Calculated properties

| Compound | Symmetry | System | Theory | Result |
|---|---|---|---|---|
| ordered Hg0.5Zn0.5Se0.125S0.125Te0.75 | P1, no. 1 | +3.6% biaxial strain in the (001) plane, other dimensions held | DFT (PBEsol) | strain energy 23.78 meV/atom; average in-plane stress (σxx + σyy)/2 (tensile > 0) 3.410 GPa |
| Y4Ag2ZnGa | R-3m, no. 166 | +1.12% shear strain between [1-100] and [11-20] | SevenNet-0 (machine-learned potential) | strain energy 0.146 meV/atom; shear stress τ 0.175 GPa |